Computed values

- low-density a-InGaZnO₄ model with ρ = 5.53 g·cm⁻³, O vacancy (charge +1; the missing O was bonded to 3 In; nearest metals In at 2.1 Å, In at 2.3 Å, In at 2.4 Å, Ga at 3.6 Å and Zn at 3.7 Å): DFT (r2SCAN) (remark: not checked against measurements; a learned potential made the glass; this form is never the stable one in HSE06) standard deviation of the complete electron paramagnetic resonance line shape from hyperfine coupling to indium, gallium and hydrogen nuclei 514.1 mT, overall ESR hyperfine broadening from In, Ga and H nuclei (standard deviation σ, single dominant nucleus excluded) 31.7 mT, PR_spin (fraction of cell, ≈170 atoms) 0.043